With LDA, we obtain for Ge substituting for Sn in TiV5Sn2 (P-4m2) (1 in 8) (remark: doubtful: it includes the strain energy of another functional's geometry) a substitutional energy of -0.98 eV.

Calculations on the As_Si defect in Y2Pt4Ga3Si (P-4m2) (1 in 4) with PBEsol yield a substitutional energy of 0.69 eV.

Calculations on the Sb_Si defect (site 2 of 2) in MgBeSi2P4 (I-4) (1 in 10) with r2SCAN yield a substitutional energy of 2.01 eV.

Calculations on the Sb_Cr defect in WCrMn4 (F-43m) (1 in 4) with PBEsol yield a substitutional energy of 0.85 eV.

Calculations on the S_Ni defect (site 1 of 2) in BaNi4O8 (R-3m) (1 in 8) with LDA (remark: doubtful: it includes the strain energy of another functional's geometry) yield a substitutional energy of 0.27 eV.

With revTPSS, we obtain for the Co_Ir defect in TaIrGe (F-43m) (1 in 8) (remark: doubtful: it includes the strain energy of another functional's geometry) a substitutional energy of 0.40 eV.

With HSE06, we obtain for V substituting for Mo in Mo3Te4 (R-3) (1 in 12) a substitutional energy of -0.07 eV.

With PBEsol, we obtain for Fe substituting for Co (next to 6 Co) in TiTa3Co7Cu (P3m1) (1 in 21) a substitutional energy of -0.10 eV.